hexagonal RaMnCO3F2 (space group P63/m) by r²SCAN+U => theoretical smallest direct band-gap energy E_g,dir 4.53 eV, theoretical E_g (with SOC) 4.47 eV
tetragonal CaRb2P4O12 (space group I-4) by HSE06 => theoretical smallest direct band-gap energy E_g,dir 7.70 eV, theoretical E_g (with SOC) 7.61 eV
rhombohedral Sn2KRbBr6 (space group R3) by HSE06 => theoretical smallest direct band-gap energy E_g,dir 2.76 eV, theoretical E_g (with SOC) 2.49 eV, theoretical smallest same-k valence-to-conduction gap with SOC 2.50 eV
monoclinic RePr3O8 (space group P21/c) by r2SCAN (remark: 4f levels left out) => theoretical smallest direct band-gap energy E_g,dir 2.24 eV, theoretical E_g (with SOC) 2.11 eV, theoretical smallest same-k valence-to-conduction gap with SOC 2.11 eV
monoclinic C6H20Cl4N4 (space group C2/m) by HSE06 => theoretical smallest direct band-gap energy E_g,dir 5.35 eV, theoretical E_g (with SOC) 5.19 eV
K2RuTe3O12 (space group R-3m) by HSE06 => theoretical smallest direct band-gap energy E_g,dir 2.33 eV
monoclinic CaTi3O13P3 (space group P21/m) by r²SCAN+U => theoretical smallest direct band-gap energy E_g,dir 1.24 eV
orthorhombic Pr4O4S3 (space group Amm2) by HSE06 (remark: 4f levels left out) => theoretical smallest direct band-gap energy E_g,dir 3.27 eV
Sr4BiI5 (space group C2/m) by r²SCAN+rVV10 => theoretical smallest direct band-gap energy E_g,dir 1.68 eV, theoretical E_g (with SOC) 1.36 eV
triclinic TiRhF6 (space group P-1) by r²SCAN+U => theoretical smallest direct band-gap energy E_g,dir 1.02 eV
monoclinic Sr3Ba2As4 (space group P21/c) by HSE06 => theoretical smallest direct band-gap energy E_g,dir 1.43 eV, theoretical E_g (with SOC) 1.27 eV
cubic ZnFr2F6 (space group Fm-3m) by HSE06 => theoretical smallest direct band-gap energy E_g,dir 2.08 eV, theoretical E_g (with SOC) 1.87 eV
triclinic C10H10F6N2PPd (space group P-1) by HSE06 => theoretical smallest direct band-gap energy E_g,dir 2.54 eV, theoretical E_g (with SOC) 2.53 eV
MgZrSe2 (space group P63/mmc) by HSE06 => theoretical smallest direct band-gap energy E_g,dir 1.27 eV, theoretical E_g (with SOC) 0.65 eV
TeS2 (space group R-3m) by r²SCAN+rVV10 => theoretical smallest direct band-gap energy E_g,dir 0.60 eV, theoretical E_g (with SOC) 0.38 eV
triclinic C26H32N2 (space group P-1) by HSE06 => theoretical smallest direct band-gap energy E_g,dir 2.69 eV, theoretical E_g (with SOC) 2.54 eV
tetragonal Na2Cs3I3Br2 (space group I4/mmm) by HSE06 => theoretical smallest direct band-gap energy E_g,dir 4.65 eV, theoretical E_g (with SOC) 4.31 eV, theoretical smallest same-k valence-to-conduction gap with SOC 4.31 eV
Li4Al3Ge3O12I (space group P-43n) by r2SCAN => theoretical smallest direct band-gap energy E_g,dir 3.93 eV, theoretical E_g (with SOC) 3.67 eV
tetragonal Ni2ZnO4 (space group I41/amd) by HSE06 => theoretical smallest direct band-gap energy E_g,dir 1.98 eV
CdO (space group Fm-3m) by HSE06 => theoretical smallest direct band-gap energy E_g,dir 2.27 eV, theoretical E_g (with SOC) 0.88 eV [measured: smallest direct gap = 2.27 eV (cubic), band gap = 0.8 eV (rock-salt, 298 K, indirect)]
tetragonal Ru2Si3 (space group P-4c2) by HSE06 => theoretical smallest direct band-gap energy E_g,dir 0.87 eV, theoretical E_g (with SOC) 0.87 eV [measured: band gap = 0.44 eV (tetragonal (high-temperature), high-temperature phase, from resistivity, resistivity vs temperature)]
orthorhombic GaZn2O2N (space group Cmc21) by GW (G0W0@r²SCAN) => theoretical smallest direct band-gap energy E_g,dir 2.99 eV, QP weight at the VBM 0.76, Z(CBM) 0.81, theoretical E_g (with SOC) 2.99 eV, theoretical smallest same-k valence-to-conduction gap with SOC 2.99 eV
monoclinic Hg2As3Br (space group C2/c) by HSE06 => theoretical smallest direct band-gap energy E_g,dir 1.82 eV, theoretical E_g (with SOC) 1.45 eV, theoretical smallest same-k valence-to-conduction gap with SOC 1.79 eV
trigonal LiKICl (space group P3m1) by HSE06 => theoretical smallest direct band-gap energy E_g,dir 5.57 eV, theoretical E_g (with SOC) 5.22 eV, theoretical smallest same-k valence-to-conduction gap with SOC 5.22 eV